Simulation summary

InAlP2 (space group P-4m2), Sn replacing Al
functional: DFT (r2SCAN)
Bader charge on Sn for defect charge state q = +1: 1.09 e

SnF4 (001) surface, top Sn atom (originally bonded to 6 F) carrying 3 OH (the surface has 3 F fewer), surface area of 1.65 nm² per cell
functional: r²SCAN+rVV10
Bader charge of the Sn atom: 2.77 e
net Bader charge of all ligands: -1.85 e
displacement of the Sn atom away from the surface: 0.13 Å
d_min(Sn–surface): 2.08 Å
remaining surface coordination of the Sn atom, ligands excluded: 1

surface-fluorinated rutile-type SnO2(110) with an areal F density of 9.3 nm⁻², top Sn atom (originally bonded to 5 O and 1 F) carrying 2 N2H4, surface area of 1.29 nm² per cell
functional: r²SCAN+rVV10
remark: a state may be metastable; sensitive to the slab's thickness
Bader charge of the Sn atom: 2.46 e
net Bader charge of all ligands: 0.47 e
displacement of the Sn atom away from the surface: 1.06 Å
d_min(Sn–surface): 2.21 Å
remaining surface coordination of the Sn atom, ligands excluded: 4